Computed values

PBEsol on rescaled r²SCAN geometries (VASP) gives bismuth at a substitutional germanium site at the extrinsic stacking fault on the (111) plane in germanium in Fd3̄m (charge +1, relative to its site in the bulk) (remark: not checked against measurements) a site energy (1.2 Å from the fault's middle, in cubic stacking) of -0.012 eV and a site energy (2.0 Å from the fault's middle, in hexagonal stacking) of -0.069 eV.
DFT-r2SCAN predicts that an O atom (bonded to 2 Ga; to 3 Ga without the defect; 2.82 Å from the defect) at interstitial H (charge -1; as a hydroxyl; nearest metals Ga at 2.5 Å, In at 2.6 Å, Ga at 2.7 Å, Ga at 3.0 Å and Ga at 3.1 Å) in a-InGaO (In:Ga = 1:5) (remark: not checked against measurements; a learned potential made the glass; metals trap two of the electrons, and in HSE06 such forms are almost never as stable as charge +1; without the cell's charged background, about 0.2 eV higher per unit of positive charge; with the core hole its sign may differ) has an initial-state O 1s binding-energy shift (relative to its element's mean in the defect-free film) of -0.59 eV and an initial-state O 1s binding-energy shift (relative to the same atom without the defect) of -0.37 eV.
DD-r²SCAN gives Si on Hf's site in monoclinic HfO2 in P21/c (net spin 0 μB at charge 0 and 1 μB at charge -1, in a metastable form at charge 0) (remark: the host also self-traps holes; such values missed their lab check) a vertical emission energy if radiative (hole capture at charge -1) of 2.87 eV.
DFT-PBEsol predicts that ZrO₂ in the tetragonal P42/nmc structure with Mn replacing 3.12% of the cations, charge-balanced by vacancies on 1.56% of the O sites (stress-free, one quasi-random Zr31MnO63 cell) (remark: not checked against measurements) has a shortest edge of the pseudocubic cell of 5.071 Å, a middle edge of the pseudocubic cell of 5.071 Å and a longest edge of the pseudocubic cell of 5.167 Å.
DFT-HSE06 gives a single F-for-O substitution in an amorphous oxide with cation composition In:Ga:Zn = 1:2:1 (at an O site originally bonded to Ga at 1.84 Å, Zn at 1.92 Å, In at 2.10 Å) (remark: a learned potential made the glass; not checked against measurements; one site in one model) a reaction energy of filling the O vacancy (negative if favourable) (from ½F2, charge 0 when empty and +1 when filled, Fermi level at the conduction band minimum) of -4.41 eV and a reaction energy of filling the O vacancy (negative if favourable) (from ½F2, charge +2 when empty and +1 when filled, Fermi level at the conduction band minimum) of -4.49 eV.
r²SCAN+rVV10 gives H₂O on the bare (001) surface of anatase TiO₂ (coverage 0.78 per nm², reacted: split into OH (on Ti) and H (on O), 1 O-H bond opened) (remark: the real surface's reconstruction is left out) a shortest bond from adsorbate O to surface Ti of 1.86 Å, a shortest bond from adsorbate H to surface O of 1.00 Å and a shortest hydrogen bond (O-H···O, from the surface's H to the acceptor) of 1.60 Å.
harmonic transition-state theory on optB88-vdW//rev-vdW-DF2 predicts that Al(CH₃CH(CH₂)CH₃)Cl* → Al(CH₃CH(CH₂)CH₃)* + Cl* on the Al/Rh-terminated RhAl(110) surface (remark: the same calculation in rev-vdW-DF2 missed its lab check on barriers) has a log10 of the forward rate constant in s⁻¹ (200 °C) of 11.0, a log10 of the forward rate constant in s⁻¹ (300 °C) of 11.3, a log10 of the forward rate constant in s⁻¹ (400 °C) of 11.5 and a log10 of the backward rate constant in s⁻¹ (300 °C, per site at unit coverages) of 11.9.
r²SCAN+rVV10//rev-vdW-DF2 gives the reaction Mo(N(CH3)2)4* + H* → Mo(N(CH3)2)3* + HN(CH3)2* on Mo(110) (remark: the same calculation in rev-vdW-DF2 missed its lab check) an activation barrier from the separately adsorbed reactants of 1.47 eV.
transition-state theory on optB88-vdW//r²SCAN+rVV10 predicts that the reaction [C5H9O2]* + Ru(EtCp)2 → EtCp* + [C5H9O2]Ru(EtCp) (Ru(EtCp)2 = bis(ethylcyclopentadienyl)ruthenium) at a full inhibitor layer of pivalic acid (bound by tBuCOOH + OH* → C5H9O2* + H2O; 2.8 per nm²), less one molecule per cell, on a-SiO₂ slab with 4.1 surface OH per nm² (1.45 nm² cell, gas at 10 Pa) (remark: not checked against measurements; from a constrained structure, not a true saddle; one patch of a glass that a learned potential made; the slab has a lower form; with estimated vibrations) has a log10 of the rate constant of the reaction from the adsorbed state in s⁻¹ (250 °C) of -37.7.
PBE0-D3(BJ) predicts that the gas-phase reaction Zr(NHMe)(NMe2)3 → ZrH(NMe2)3 + HN=CH2 has a magnitude of the transition state's imaginary frequency of 147 cm-1, a C-H distance in the transition state (breaking bond) of 2.428 Å, a Zr-N distance in the transition state (breaking bond) of 2.532 Å and a Zr-H distance in the transition state (forming bond) of 1.927 Å.
r²SCAN ΔSCF gives a Zn atom (neighbours O at 1.93, 1.96, 1.96 and 2.06 Å; nearest metal Zn at 2.63 Å; 2.61 Å from the defect) at interstitial H (charge +1; as a hydroxyl; nearest metals Zn at 2.4 Å, Zn at 2.5 Å, Zn at 2.6 Å, In at 2.7 Å and Zn at 2.8 Å) in a-InZnO (In:Zn = 1:3) (remark: not checked against measurements; a learned potential made the glass; includes a lasting rearrangement of the glass; without the cell's charged background, about 0.2 eV higher per unit of positive charge) a core-level Zn 2p binding-energy shift (relative to its element's mean in the defect-free film) of -0.33 eV.
r²SCAN+rVV10 gives single Pd atom on freestanding pristine monolayer PtSe₂ in the 1T phase (remark: not checked against measurements; may not be converged) a barrier to pass through the sheet from where it lands of 2.35 eV.